Simulation summary

PBE0-D3(BJ) on r2SCAN+rVV10 geometries run on borosilicate glass with a 4:15 molar ratio of boron to silicon (model composition Si30B8O72), reaction Si-O + HCl → Si-Cl + H-O of one molecule with one Si-O bond, attack on Si bonded to 4 O, cleaving one typical 1.62 Å bond to O that bridges 2 Si at 130° (remark: the glass is a bond-switching model; the highest of 2 saddles) finished: calculated zone-center band gap of the transition-state supercell = 7.61 eV
PBE0-D3(BJ) on r2SCAN+rVV10 geometries run on glassy HfSiO4, reaction Si-O + CH3OH → Si-OCH3 + H-O of one molecule with one Si-O bond, for cleavage of one 1.59 Å bond chosen for its low final-state energy, with attack on Si bound to 4 O and the leaving O bridging 1 Si and 1 Hf at 103° (remark: a learned potential made the glass; leaves out any barrier to the bond's final parting) finished: calculated zone-center band gap of the transition-state supercell = 6.71 eV
PBE0-D3(BJ) on r2SCAN+rVV10 geometries run on glassy Hf2Si2O5N2, reaction Hf-O + HCl → Hf-Cl + H-O of one molecule with one Hf-O bond, site selected as typical, Hf–O distance 1.97 Å, first shell of 4 O and 2 N for the attacked Hf and 2 Hf for the leaving O, Hf–O–Hf = 132° (remark: a learned potential made the glass) finished: calculated Γ-point band gap of the cell before the molecule is introduced = 4.96 eV
r2SCAN+rVV10 run on amorphous SiOCN with 11% H (modelled as Si40O40N18C10H14), reaction Si-C + CH3OH → Si-OCH3 + H-C of one molecule with one Si-C bond, at one 1.98 Å bond picked for a low transition state and for a low product, with the attacked Si bonded to 2 O, 1 N and 1 C, and the leaving C to 2 H and 2 Si at angles of 97°, 109° and 140° to the bond (remark: the glass is a bond-switching model) finished: calculated Γ-point band gap of the cell before the molecule is introduced = 4.68 eV, calculated supercell band gap at Γ with the unreacted molecule nearby = 4.73 eV, calculated zone-center band gap of the transition-state supercell = 4.33 eV, calculated product-state energy gap of the cell at the Gamma point = 4.77 eV
PBE0-D3(BJ) on r2SCAN+rVV10 geometries run on B/P co-doped amorphous silica (3 B and 2 P per 14 Si, Si28B6P4O75 supercell), reaction P-O + CH3OH → P-OCH3 + H-O of one molecule with one P-O bond, P–O scission at a site chosen as representative, 1.57 Å bond, target P bound to 4 O, leaving-group O shared by 1 P and 1 Si with a bridging angle of 163° (remark: the glass is a bond-switching model; the highest of 2 saddles; the H passes by way of another atom; a higher saddle may lie on the way) finished: calculated zone-center band gap of the transition-state supercell = 6.95 eV
PBE0-D3(BJ) on r2SCAN+rVV10 geometries run on glassy La2Si2O7, reaction Si-O + H2 → Si-H + H-O of one molecule with one Si-O bond, one representative site: d(Si–O) = 1.61 Å, attacked Si neighbors 4 O, leaving O neighbors 1 Si + 2 La, ∠Si–O–X = 95°, 139° from this bond (remark: a learned potential made the glass) finished: calculated Γ-point band gap of the cell before the molecule is introduced = 6.96 eV, calculated supercell band gap at Γ with the unreacted molecule nearby = 6.97 eV
PBE0-D3(BJ) on r2SCAN+rVV10 geometries run on glassy Nb2O5, reaction Nb-O + HF → Nb-F + H-O of one molecule with one Nb-O bond, for one 1.88 Å Nb–O bond selected for low product energy, attacked Nb coordinated by 5 O, leaving O by 2 Nb, Nb–O–Nb angle 99° (remark: a learned potential made the glass; the molecule splits at another bond first; the attacked bond doesn't fully break) finished: calculated product-state energy gap of the cell at the Gamma point = 4.91 eV
PBE0-D3(BJ) on r2SCAN+rVV10 geometries run on organosilicate glass (SiCOH) with 25% of its bridges as Si-CH2-Si (Si32C16O48H32 model), reaction Si-O + CH3OH → Si-OCH3 + H-O of one molecule with one Si-O bond, attack on Si bonded to 4 O, cleaving one typical 1.62 Å bond to O that bridges 2 Si at 128° (remark: the glass is a bond-switching model) finished: calculated Γ-point band gap of the cell before the molecule is introduced = 7.13 eV, calculated supercell band gap at Γ with the unreacted molecule nearby = 6.88 eV, calculated zone-center band gap of the transition-state supercell = 7.04 eV, calculated product-state energy gap of the cell at the Gamma point = 7.01 eV
PBE0-D3(BJ) on r2SCAN+rVV10 geometries run on glassy GeO2, reaction Ge-O + HCl → Ge-Cl + H-O of one molecule with one Ge-O bond, attack on Ge bonded to 4 O, cleaving one typical 1.75 Å bond to O that bridges 2 Ge at 126° (remark: a learned potential made the glass) finished: calculated Γ-point band gap of the cell before the molecule is introduced = 5.89 eV, calculated supercell band gap at Γ with the unreacted molecule nearby = 5.13 eV, calculated product-state energy gap of the cell at the Gamma point = 5.55 eV
PBE0-D3(BJ) on r2SCAN+rVV10 geometries run on glassy GeSe, reaction Ge-Se + H2O → Ge-OH + H-Se of one molecule with one Ge-Se bond, single reaction site picked for a low TS: breaking bond 2.52 Å, first shell of attacked Ge 3 Se, first shell of leaving Se 2 Ge, angle at leaving atom 89° (remark: a learned potential made the glass; the attacked bond doesn't fully break) finished: calculated product-state energy gap of the cell at the Gamma point = 1.90 eV
PBE0-D3(BJ) on r2SCAN+rVV10 geometries run on glassy WO3, reaction W-O + H2O → W-OH + H-O of one molecule with one W-O bond, chosen W–O bond of 1.69 Å (attacked W: 5 O neighbours, leaving O: 1 W neighbours) (remark: a learned potential made the glass; its cells are open ones, with large voids) finished: calculated Γ-point band gap of the cell before the molecule is introduced = 4.51 eV, calculated supercell band gap at Γ with the unreacted molecule nearby = 4.52 eV
r2SCAN+rVV10 run on amorphous Ta3N5, reaction Ta-N + CH3OH → Ta-OCH3 + H-N of one molecule with one Ta-N bond, at one 2.11 Å bond picked for a low transition state, with the attacked Ta bonded to 6 N, and the leaving N to 4 Ta at angles of 95°, 119° and 148° to the bond (remark: a learned potential made the glass; the attacked bond doesn't fully break) finished: calculated zone-center band gap of the transition-state supercell = 1.42 eV, calculated product-state energy gap of the cell at the Gamma point = 1.39 eV